According to LDA, Ta₂MoN₃ in R32 (remark: doubtful: it includes the strain energy of another functional's geometry) has an energy relative to the composition-weighted average of MoN and TaN in their P6̄m2 forms of -6.557 meV/atom.